| formula | symmetry | case | theory | result |
|---|---|---|---|---|
| CdLi2SiSe2Te2 | #42 | - | PBEsol | lowest zone-center optical phonon frequency (negative if imaginary) 39.17 1/cm |
| InGa2Al2P5 | Imm2 | - | PBEsol | volume per atom 21 Å³ per atom |
| ordered In0.75Al0.25Sb0.5As0.5 | #5 | P = 1.5 GPa | HSE06 | computed min. direct gap 0.938 eV |
| In4N3As | #156 | uniaxial strain ε = -1.2% along [0001] | PET-OMat-S (machine-learned potential) | volume per atom 19 Å³ per atom |
| AlNiAgHf | #186 | - | AM05 | computed E_gap 0.0 eV |
| Rh2Co3Ni | C2/m | - | r2SCAN | magnetic moment 1.4 μB/atom |
| TiSe3 (titanium triselenide) | #63 | same cell size and shape as TiS3 | rev-vdW-DF2 | density of electronic states g(E) within roughly 0.2 eV on either side of the Fermi level 0.281 states/eV per atom |
| ScSbO4 | #65 | uniaxial strain ε = +0.8% along [010] | RS-DDH | computed E_gap 3.9 eV |
| WPd4 | I4/mmm | - | HSE06 | computed E_gap 0.0 eV |
| SnAu2Ag2 | #8 | - | PBEsol | formation enthalpy -0.1 eV/atom |
| KRbCsP | #216 | - | PBEsol | formation enthalpy -0.2 eV/atom |
| L12 Ni3Mn | #221 | uniaxial strain ε = +1% along [110] | MEAM (force field) | lowest zone-center optical phonon frequency (negative if imaginary) 207.4 1/cm |